Within DFT-LDA, MgCd2Y3PtCu2 (Amm2) (remark: doubtful: it includes the strain energy of another functional's geometry) is found to have a formation energy of -0.45 eV atom⁻¹.
Ni₂PtRh (P4mm) was studied in DFT (PBEsol), where its a-axis length equals 2.666 Å, its cell length c equals 6.984 Å, its mass density equals 13.90 g/cm³, its average distance from each atom to its closest neighbor equals 2.498 Å and its smallest interatomic separation equals 2.432 Å.
Within N12, a Bi_Te center (site 1 of 2) in In₂Li₂STe₃ (C2) (1 in 12) is found to have a total magnetic moment per cell of 1.001 μB and a largest atomic spin magnetic moment of 0.309 μB.
Within PET-OMat-S+D3(BJ) (machine-learned potential), a V_Mg⁰ center (site 4 of 5) in anti-B-sesquioxide-type Mg₃N₂ (45-atom cell, Mg-rich) is found to have a defect formation energy of 4.38 eV.
A Mg_Zn center in ZnCd₃Se₄ (Pmm2) (1 in 4) was studied in hybrid DFT (HSE06), where its calculated width of the largest electronic gap close to E_F equals 1.681 eV and its calculated gap between the highest occupied and lowest unoccupied levels equals 1.681 eV.
Rh2CuAl8 (C2/m) was studied in PET-MAD-S 1.6 (machine-learned potential) (remark: without LO-TO splitting), where its highest phonon wavenumber at q = 0 (without LO–TO splitting) equals 506 cm-1.
A Mn_V⁰ center in Mn₄VTi₃ (P4/mmm) (32-atom cell) was studied in optB86b-vdW (remark: doubtful: the average over energy may be far from the value at the Fermi level itself, and can even change the other way), where its near-Fermi-level density of states (DOS, window half-width ≈ 0.4 eV) equals 0.982 states/eV per atom.
Within DFT-LDA, PdPtNi2Si4 (Pm) is found to have a near-Fermi-level density of states (DOS, window half-width ≈ 0.4 eV) of 0.302 states/eV per atom and an energy of mixing ΔE_mix (reference states: PtNiSi₂ and PdNiSi₂, both in space group P21/m) of 0.444 meV atom⁻¹.
Zn substituting for Al in Ni5Al (Cmmm) (1 in 6) was studied in PET-OMat-S (machine-learned potential), where its substitution energy equals 1.21 eV.
Ag substituting for Ni in Tb2NiAs2 (P63/mmc) (1 in 6) was studied in DFT (PBEsol), where its substitution energy equals 0.96 eV.
Cu substituting for Al in WAl12 (Im-3) (1 in 48) was studied in AM05, where its near-Fermi-level density of states (DOS, window half-width ≈ 0.4 eV) equals 0.382 states/eV per atom.
Within r²SCAN+D3(BJ), W₃Ta₂S₈Se₂ (Cm) is found to have a calculated band gap E_g of 0.00 eV.